{"formula": "gaseous RuH(GeH3)(tmm)(CO)2", "case": "tmm: trimethylenemethane", "xc": "ωB97X-D3(BJ)", "remark": "a species has a lower, rearranged form", "μ_tot [D]": 1.38}
{"formula": "the aqueous cleavage of the Si-O bond of SiH2(GeH3)-OH (a cluster model of SiGe) by OH⁻", "case": "3 further explicit waters, etchant at 1 mol/L, associative path", "xc": "B3LYP-D4/C-PCM", "remark": "this method missed its lab check", "Gibbs free energy increase at 25 °C between the two points that define the ωB97M-V barrier [kJ/mol]": 64.9}
{"formula": "H abstraction from adsorbed BH2OC(CH3)(CHC(CH3)(O)), giving BHOC(CH3)(CHC(CH3)(O))* + H*, on Ru(10-15)", "xc": "RPBE//rev-vdW-DF2", "remark": "a lower, chelated state may have been missed", "activation energy from the adsorbed reactant [eV]": 0.06}
{"formula": "hexagonal lanthanum sesquioxide", "sg": "P-3m1", "case": "(Ge_La + Si_La) complex, charge -1, spin 1/2, about C1 symmetry, nucleus: La with 7 O at 2.39 to 2.88 Å, 3.48 Å from the atom with the most spin", "xc": "HSE06 hybrid DFT", "remark": "this charge is never the stable one; the isotropic part lacks core polarization", "isotropic hyperfine constant a_iso of ¹³⁹La [MHz]": 63.5, "anisotropic HF constant b of ¹³⁹La (defined by A∥ = a + 2b) [MHz]": 12.6}
{"formula": "OH-terminated α-Al2O3(0001) with a bridging OH density of 15.3 nm⁻²", "case": "ordered monolayer of the aminosilane C15H35NOSi (O-H* + R-SiMe2(NMe2) → O-SiMe2R* + HNMe2, R = 11-hydroxyundecyl), 2.56 molecules per nm², 2 per cell", "xc": "BEEF-vdW on rev-vdW-DF2 geometries", "remark": "not checked against measurements", "monolayer formation energy per molecule from the uncoated substrate and the vapor (negative values favorable) [eV]": -0.70}
{"formula": "3C-SiC", "sg": "F-43m", "case": "Au on Si's site, 3C polytype, charge +2, spin 1/2, about C3v symmetry, nucleus: Si with 4 C at 1.88 to 1.89 Å, 3.43 Å from the atom with the most spin, mean of 3 alike", "xc": "DD-PBE0 on HSE06 geometries", "Voronoi atomic spin population ρ [electrons]": -0.001}
{"formula": "isolated Rh adatom at the B-type step (triangular microfacet) on Ir(111)", "xc": "transition-state theory on RPBE with r²SCAN+rVV10's prefactor", "remark": "the same calculation in r2SCAN+rVV10 missed its lab check on barriers; the prefactor is assumed, and may be tenfold off", "rate constant k(25 °C) per path for descent of the step by the exchange mechanism [s⁻¹]": 0.0043, "rate constant k(100 °C) per path for descent of the step by the exchange mechanism [s⁻¹]": 3.9, "rate constant k(250 °C) per path for descent of the step by the exchange mechanism [s⁻¹]": 8900, "rate constant k(400 °C) per path for descent of the step by the exchange mechanism [s⁻¹]": 650000}
{"formula": "clean monoclinic ZrO2(-111)", "case": "ordered monolayer of the sulfonic acid C10H5F17O3S (R-SO3H → RSO3* + H*, R = 1H,1H,2H,2H-perfluorodecyl, H* on a surface anion), 3.38 molecules per nm², 3 per cell", "xc": "rev-vdW-DF2", "remark": "this kind of calculation missed its lab check; such tilts were far too large", "mean polar angle of the tail axes w.r.t. the surface normal [degrees]": 35.3}